Simulation summary

mBEEF predicts that Rb2K2BeAs2 (11-20) in R-3m, no. 166 (14.2 Å thick layer) has a CBM depth below vacuum of 2.2 eV.
TASK predicts that YPdAs (11-20) in P6_3mc, no. 186 (6.4 Å thick layer) has a CBM depth below vacuum of 3.3 eV.